Computed values

hexagonal Sc3RuCoGa4 (P-6), -0.8% biaxial strain in the (0001) plane / SevenNet-l3i5 (machine-learned potential) / strain energy Es: 1.037 meV/atom / avg. in-plane stress (+ = tension): -1.243 GPa
monoclinic Ba3In2Bi4 (C2/m), +1.5% uniaxial strain along [001] / PET-OMAD-S (machine-learned potential) / strain energy Es: 0.756 meV/atom / uniaxial stress σ (positive in tension): 0.400 GPa
rhombohedral CsBiSSe (R3m), -0.8% biaxial strain in the (0001) plane / PET-OMat-S (machine-learned potential) / strain energy Es: 0.745 meV/atom / avg. in-plane stress (+ = tension): -0.463 GPa
triclinic Sr10N4SeS3 (P1), -2% biaxial strain in the (010) plane / PET-OMAD-S (machine-learned potential) / strain energy Es: 6.349 meV/atom / avg. in-plane stress (+ = tension): -2.139 GPa
rhombohedral ScZn3AlO6 (R3m), -2.25% biaxial strain in the (11-20) plane / SevenNet-0 (machine-learned potential) / strain energy Es: 8.329 meV/atom / avg. in-plane stress (+ = tension): -5.025 GPa
monoclinic Rb2AgTlF6 (C2/m), +2% uniaxial strain along [100] / PET-OMAD-S (machine-learned potential) / strain energy Es: 0.592 meV/atom / uniaxial stress σ (positive in tension): 0.537 GPa
orthorhombic Ta3W2Mo3 (Pmmm), +2% biaxial strain in the (001) plane / MACE-MPA-0 (machine-learned potential) / strain energy Es: 21.12 meV/atom / avg. in-plane stress (+ = tension): 9.733 GPa
trigonal Se, +1.5% shear strain between [0001] and [1-100] / r²SCAN+D3(BJ) (remark: doubtful: it relaxed to a cell whose proportions differ from the given one's by over 8%) / strain energy Es: 0.429 meV/atom / shear stress τ: 0.335 GPa
alpha-Li3N, +2% biaxial strain in the (0001) plane, other dimensions held / AM05 / strain energy Es: 3.790 meV/atom / avg. in-plane stress (+ = tension): 2.759 GPa
hexagonal Ti3Al (P6_3/mmc), -1.2% biaxial strain in the (10-10) plane / HISS / strain energy Es: 1.925 meV/atom / avg. in-plane stress (+ = tension): -2.344 GPa
orthorhombic HfZrNi8As4 (Cmmm), -2% biaxial strain in the (100) plane / MACE-MPA-0 (machine-learned potential) / strain energy Es: 9.190 meV/atom / avg. in-plane stress (+ = tension): -5.567 GPa
TiMoN (I41md), +1% uniaxial strain along [110] / PET-OMat-S (machine-learned potential) / strain energy Es: 0.692 meV/atom / uniaxial stress σ (positive in tension): 1.843 GPa
anti-ThCr2Si2-type Gd2BiO2, -1% biaxial strain in the (001) plane / CHGNet 0.3.0 (machine-learned potential) / strain energy Es: 2.219 meV/atom / avg. in-plane stress (+ = tension): -1.761 GPa
rhombohedral In3Al2P2Sb3 (R3m), +2.4% uniaxial strain along [1-100], other dimensions held / SOGGA / strain energy Es: 4.416 meV/atom / uniaxial stress σ (positive in tension): 2.148 GPa
rhombohedral Zr2GaB (R-3m), +1% biaxial strain in the (11-20) plane, other dimensions held / SevenNet-l3i5 (machine-learned potential) / strain energy Es: 2.501 meV/atom / avg. in-plane stress (+ = tension): 2.160 GPa
monoclinic ScBi2SeS3Cl (Cm), +1.5% biaxial strain in the (001) plane, other dimensions held / PET-OMat-S+D3(BJ) (machine-learned potential) (remark: doubtful: it relaxed to a cell whose proportions differ from the given one's by over 8%) / strain energy Es: 4.136 meV/atom / avg. in-plane stress (+ = tension): 1.841 GPa
tetragonal FeNi9Cu2 (P4/mmm), -2.4% uniaxial strain along [001] / PET-OMat-S (machine-learned potential) / strain energy Es: 2.555 meV/atom / uniaxial stress σ (positive in tension): -2.986 GPa
hexagonal LaZnAl (P6_3mc), +1.12% shear strain between [11-20] and [1-100] / r2SCAN / strain energy Es: 0.428 meV/atom / shear stress τ: 0.484 GPa
tetragonal Sn2TiO4 (P4_2/mbc), +3% biaxial strain in the (001) plane / PET-OMat-S (machine-learned potential) / strain energy Es: 7.073 meV/atom / avg. in-plane stress (+ = tension): 2.161 GPa
tetragonal AgAuGa2Se4 (I-4), +2.25% uniaxial strain along [100] / PBEsol / strain energy Es: 1.342 meV/atom / uniaxial stress σ (positive in tension): 0.811 GPa
monoclinic SiF4 (C2/c), +1% biaxial strain in the (001) plane / r²SCAN+D3(BJ) / strain energy Es: 0.179 meV/atom / avg. in-plane stress (+ = tension): 0.212 GPa
rhombohedral La2SnBr2 (R-3m), -2% biaxial strain in the (0001) plane / rVV10 / strain energy Es: 5.472 meV/atom / avg. in-plane stress (+ = tension): -1.219 GPa
trigonal TaWMo2C4 (P3m1), +2% biaxial strain in the (0001) plane / MACE-MPA-0 (machine-learned potential) / strain energy Es: 16.57 meV/atom / avg. in-plane stress (+ = tension): 12.09 GPa
r-BN, +3% shear strain between [1-100] and [11-20] / GFN1-xTB (tight binding) / strain energy Es: 7.789 meV/atom / shear stress τ: 8.999 GPa